Computed values

When a substitutional cadmium impurity at the thallium site (CdTl) in a sheet of CaTlI₃ (1 out of 6) is calculated with HSE12, the theoretical largest gap near EF is 1.750 eV, the theoretical E_LUMO − E_HOMO is 1.563 eV, the total spin moment ms of the cell is 1 Bohr magnetons and the largest atomic spin magnetic moment is 0.441 Bohr magnetons.
When the cubic VMnRuCo(110) surface (F-43m, #216) (6.2 Å thin film) is calculated with r2SCAN (remark: doubtful), the surface energy per unit area is 2.50 J m-2.